First-principles data

C14H14O3P2S (space group P-1, #2) by r²SCAN+rVV10 => mean net atomic charge of C from Bader analysis -0.25 e, mean net atomic charge of H from Bader analysis 0.09 e, mean net atomic charge of P from Bader analysis 3.40 e, mean net atomic charge of O from Bader analysis -1.54 e, mean net atomic charge of S from Bader analysis 0.05 e
ZnPt2Pd2 (space group Immm, #71) by DFT (r2SCAN) => spectral reflectance R(λ) at 450 nm 61 %, spectral reflectance R(λ) at 550 nm 66 %, spectral reflectance R(λ) at 633 nm 70 %, spectral reflectance R(λ) at 650 nm 71 %
LiAgBr3 (space group Cc) by r²SCAN+rVV10 => average QTAIM atomic volume of Li 3.9 Å³, average QTAIM atomic volume of Ag 17.3 Å³, average QTAIM atomic volume of Br 34.0 Å³
Y4AsS3 (space group Pm-3m, #221) by DFT (r2SCAN) => wavelength of the dip in reflectivity 480 nm, dip reflectance 9 %
Sn5O6 (space group P21/c) by r²SCAN+rVV10 => Pugh's ductility index (B/G) 1.19, longitudinal acoustic velocity 3.46 km/s, shear-wave speed cs 2.18 km/s, average elastic wave velocity vm 2.39 km/s, TD 276 K, κph,min 0.65 W m-1 K-1
ScZr5Zn4 (space group P4/mmm) by DFT (r2SCAN) => rigidity modulus 46.8 GPa, E 122 GPa, Poisson's ratio (μ) 0.30, theoretical density 6.49 g/cm³, K 101 GPa, universal anisotropy 1.2
Mg2Sc (space group Cmcm, #63) by DFT (r2SCAN) => L* value 81, a* (CIELAB colour) -1, CIELAB b* 1, chroma C* 1
Ga2K2As2O7 (space group Imm2, #44) by r²SCAN shifted to the HSE06 gap => direct absorption onset at α = 1 μm⁻¹ 4.93 eV, calculated blueshift of the absorption onset from the bandgap 0.17 eV, direct absorption onset at α = 10 μm⁻¹ 5.58 eV, coefficient of direct absorption for 589 nm light 0.00 per μm, ideal solar cell efficiency η (thickness L = 0.5 μm, direct absorption) 0.0 %
Zr3Hf8 (space group R-3m, #166) by DFT (r2SCAN) => E_form 0.09 eV atom⁻¹
PaCsBr6 (space group R-3m, #166) by r²SCAN+rVV10 => average QTAIM atomic volume of Cs 44.9 Å³, average QTAIM atomic volume of Pa 18.8 Å³, average QTAIM atomic volume of Br 41.2 Å³
Hf2ON2 (space group P1, #1) by r²SCAN shifted to the HSE06 gap => direct absorption onset at α = 1 μm⁻¹ 3.77 eV, calculated blueshift of the absorption onset from the bandgap 0.62 eV, direct absorption onset at α = 10 μm⁻¹ 4.20 eV, coefficient of direct absorption for 589 nm light 0.00 per μm, ideal solar cell efficiency η (thickness L = 0.5 μm, direct absorption) 1.0 %
KAgNpS3 (space group Cmcm) by DFT (r2SCAN) => rigidity modulus 19.2 GPa, E 48.2 GPa, Poisson's ratio (μ) 0.26, theoretical density 5.28 g/cm³, K 29.4 GPa, universal anisotropy 3.0
IrGd6Cl10 (space group P-1, #2) by hybrid DFT (HSE06) => calculated smallest valence-to-conduction band separation at the same k-point 0.68 eV, bandgap calculated with spin–orbit coupling (SOC) 0.54 eV
Y3Ag2Au (space group P4/mmm) by DFT (r2SCAN) => rigidity modulus 31.7 GPa, E 83.8 GPa, Poisson's ratio (μ) 0.32, theoretical density 7.99 g/cm³, K 79.4 GPa, universal anisotropy 0.06
Cu4PdHf (space group F-43m, #216) by DFT (r2SCAN) => wavelength of the dip in reflectivity 740 nm, dip reflectance 35 %
C6H34B20N2O2 (space group P-1, #2) by r²SCAN+rVV10 => main component Vzz of the EFG tensor at O -16.4 ×10²¹ V/m², η of the EFG at O 0.12, O NQCC (absolute value) 10.1 MHz, maximum oxygen nuclear quadrupole resonance (NQR) frequency 3.03 MHz, main component Vzz of the EFG tensor at N -1.36 ×10²¹ V/m², η of the EFG at N 0.80
vanadium disulfide (VS2) (space group P-6m2, #187) by r²SCAN+rVV10 => V/N 19.2 Å^3/atom
ReBa2LiN4 (space group P21/m, #11) by r²SCAN shifted to the HSE06 gap => direct absorption onset at α = 1 μm⁻¹ 3.11 eV, calculated blueshift of the absorption onset from the bandgap 0.28 eV, direct absorption onset at α = 10 μm⁻¹ 3.76 eV, coefficient of direct absorption for 589 nm light 0.00 per μm, ideal solar cell efficiency η (thickness L = 0.5 μm, direct absorption) 3.6 %
V2MnGe (space group Ama2) by DFT (r2SCAN) => Curie point Tc 642 K, molecular-field ordering temperature 1190 K, Curie-Weiss temperature θCW -1300 K, spin-wave bandwidth 940 meV
Ir7Ni2Sr3 (space group R-3m, #166) by DFT (r2SCAN) => L* value 86, a* (CIELAB colour) -2, CIELAB b* 1, chroma C* 2
C22H32N2O11 (space group P1, #1) by r²SCAN+rVV10 => B0 14 GPa
Cu4Pd4Ba3 (space group I-43m, #217) by DFT (r2SCAN) => Pd NQCC (absolute value) 170 MHz, maximum palladium nuclear quadrupole resonance (NQR) frequency 51.1 MHz, main component Vzz of the EFG tensor at Cu -5.89 ×10²¹ V/m², η of the EFG at Cu 0.00, Cu NQCC (absolute value) 31.3 MHz, maximum copper nuclear quadrupole resonance (NQR) frequency 15.7 MHz
yttrium monotelluride (YTe) (space group P-6m2, #187) by hybrid DFT (HSE06) => largest unsigned sphere-projected magnetic moment among yttrium sites 0.34 Bohr magnetons
AlZnAuTi (space group Pmmm, #47) by DFT (r2SCAN) => spectral width of the indefinite-permittivity range 0.00 eV, ⟨ε2^inter⟩ (800–2500 nm) 39